Computed values

formula & symmetry & method & cell volume per atom [Å3/atom] \\
\hline
Hf6O & P-31c & PET-OMat-S (machine-learned potential) & 19.6 \\